freestanding (101)-oriented Hf0.5Zr0.5O2 thin film 8 cation layers thick, cut from the ferroelectric orthorhombic Pca2_1 phase, polar axis c, Hf and Zr in alternate planes, with 1 × (O²⁻ added on the positive face and O²⁻ taken off on the negative face) per 37 Å² cell by HSE06 on r2SCAN+rVV10 geometries (remark: not checked against measurements; it may have no barrier to the lower form; only metastable; the k-mesh can miss a band edge) => electron affinity E_vac − E_C (bulk E_C, surface with positive bound polarization charge) 2.67 eV, EA (bulk band edge, negative polar face) 0.01 eV
unsupported 6-cation-layer ZrO2 (001) slab cleaved from the tetragonal P42/nmc phase, indexed on a 3.6 × 3.6 × 5.2 Å cell, with 1 × (O replaced by 2 Cl) on each face per 26 Å² cell by r2SCAN+rVV10 (remark: not checked against measurements; it may have no barrier to the lower form; only metastable; the k-mesh can miss a band edge) => bulk-referenced electron affinity (average of the two surfaces) 4.84 eV
a free-standing (011) film of 5 cation layers cut from polar orthorhombic (Pmn21) HfO2, indexed on a 3.4 × 5.1 × 3.8 Å cell, with 1 × (F⁻ added on the positive face and O replaced by F on the negative face) per 43 Å² cell by one-shot HSE06 on r2SCAN+rVV10 orbitals and geometries (remark: not checked against measurements; it may have no barrier to the lower form; only metastable; the k-mesh can miss a band edge) => electron affinity E_vac − E_C (bulk E_C, surface with positive bound polarization charge) 3.70 eV, EA (bulk band edge, negative polar face) 3.28 eV